First-principles data

With B2GP-PLYP-D3(BJ)//ωB97X-D3(BJ), we obtain for the formation of the TaF3Cl⁺/F⁻ ion pair in electron collisions with free TaF4Cl molecules (remark: not checked against measurements) a thermochemical threshold energy at 0 K of 10.00 eV. With ωB97M-V//ωB97X-D3(BJ), we obtain for the gas-phase dissociative electron attachment e⁻ + InMe(NH2)2 → InMe(NH2)⁻ + NH2 (remark: not checked against measurements; a structure keeps a stray imaginary mode) a thermochemical threshold energy at 0 K of 1.69 eV. With r2SCAN-D4//ωB97X-D3(BJ), we obtain for the gas-phase dissociative ionization e⁻ + SiF(NMe2)3 → Si(NMe2)3⁺ + F + 2 e⁻ (remark: not checked against measurements) a thermochemical threshold energy at 0 K of 11.83 eV. Calculations on the formation of the CoCl2⁺/F⁻ ion pair in electron collisions with free CoFCl2 molecules with PBE0-D3(BJ)//ωB97X-D3(BJ) (remark: not checked against measurements) yield a thermochemical threshold energy at 0 K of 10.02 eV. With ωB97M-V//ωB97X-D3(BJ), we obtain for the gas-phase ion-pair formation e⁻ + C3H8 → iPr⁺ + H⁻ + e⁻ (parent molecule: propane) (remark: not checked against measurements) a thermochemical threshold energy at 0 K of 10.61 eV. Calculations on the gas-phase dissociative electron attachment e⁻ + SbH2Me → SbHMe⁻ + H with ωB97M-V//ωB97X-D3(BJ) (remark: not checked against measurements) yield a thermochemical threshold energy at 0 K of 1.72 eV. Calculations on the gas-phase dissociative electron attachment e⁻ + RhCp(CO)2 → Rh(CO)2 + Cp⁻ with B2GP-PLYP-D3(BJ)//ωB97X-D3(BJ) (remark: not checked against measurements) yield a thermochemical threshold energy at 0 K of 2.26 eV. With CCSD(T)//ωB97X-D3(BJ), we obtain for the gas-phase ion-pair formation e⁻ + SbF2Br → SbF2⁺ + Br⁻ + e⁻ (remark: not checked against measurements) a thermochemical threshold energy at 0 K of 8.34 eV. Calculations on the gas-phase dissociative ionization e⁻ + SiEtF2 → SiF2⁺ + C2H5 + 2 e⁻ with PBE0-D3(BJ)//ωB97X-D3(BJ) (remark: not checked against measurements) yield a thermochemical threshold energy at 0 K of 12.36 eV. With PBE0-D3(BJ)//ωB97X-D3(BJ), we obtain for the gas-phase dissociative electron attachment e⁻ + SnFI2 → SnFI⁻ + I (remark: not checked against measurements) a thermochemical threshold energy at 0 K of -0.61 eV. Calculations on the gas-phase dissociative electron attachment e⁻ + In(C5Me5)Me2 → InMe2⁻ + C5Me5 with r2SCAN-D4//ωB97X-D3(BJ) (remark: not checked against measurements) yield a thermochemical threshold energy at 0 K of 0.91 eV. With ωB97M-V//ωB97X-D3(BJ), we obtain for the gas-phase electron-impact dissociative ionization Fe(CO)3 + e⁻ → CO⁺ + Fe(CO)2 + 2e⁻ (remark: not checked against measurements) a thermochemical threshold energy at 0 K of 15.34 eV.